Within r²SCAN, tin(II) orthophosphate (Sn3(PO4)2) [P2_1/c] is found to have a first-neighbor distance r(P–O) of 1.53 Å and a first-neighbor distance r(Sn–O) of 2.09 Å.
Within r2SCAN+U+rVV10, Cs3TlFe2Cl8 [C2] is found to have a first-neighbor distance r(Fe–Cl) of 2.28 Å, a first-neighbor distance r(Tl–Cl) of 3.02 Å and a first-neighbor distance r(Cs–Cl) of 3.41 Å.
Within r²SCAN, Pd4LaCa [F-43m] is found to have a closest Pd–Pd contact distance of 2.73 Å, a first-neighbor distance r(Ca–Pd) of 3.21 Å and a first-neighbor distance r(La–Pd) of 3.22 Å.
Ru5Ta4Mg [P4/mmm] was studied in r²SCAN, where its first-neighbor distance r(Ta–Ru) equals 2.62 Å and its first-neighbor distance r(Mg–Ru) equals 2.80 Å.
Ca2Zn(BO3)2 [C2/m] was studied in r²SCAN, where its first-neighbor distance r(B–O) equals 1.36 Å, its first-neighbor distance r(Zn–O) equals 2.06 Å and its first-neighbor distance r(Ca–O) equals 2.44 Å.
Within r²SCAN, MgSc4C2Te [P-6m2] is found to have a first-neighbor distance r(Sc–C) of 2.31 Å, a first-neighbor distance r(Sc–Te) of 2.96 Å and a first-neighbor distance r(Sc–Mg) of 3.44 Å.
Within r²SCAN, YAgSi [P-62m] is found to have a first-neighbor distance r(Ag–Si) of 2.69 Å and a first-neighbor distance r(Y–Si) of 2.94 Å.
indium(II) telluride (InTe) [P4/m] was studied in r2SCAN+rVV10, where its closest In–In contact distance equals 2.77 Å and its first-neighbor distance r(In–Te) equals 2.82 Å.